First-principles data

With r2SCAN+rVV10, we obtain for Cr_{i} in α-arsenic triselenide a distance from the Cr atom to its nearest neighbour, Se (charge +3) of 2.54 Å, a distance from the Cr atom to its nearest neighbour, Se (charge +2) of 2.57 Å, a distance from the Cr atom to its nearest neighbour, Se (charge -1) of 2.46 Å, a distance from the Cr atom to its nearest neighbour, Se (charge -2) of 2.45 Å and a distance from the Cr atom to its nearest neighbour, Se (charge -3) of 2.45 Å.